compound	space group	method	average DOS within approximately ±0.2 eV of the Fermi level [states/eV per atom]
GePt<sub>2</sub>SbSr	P4/nmm, no. 129	r²SCAN+SOC	0.440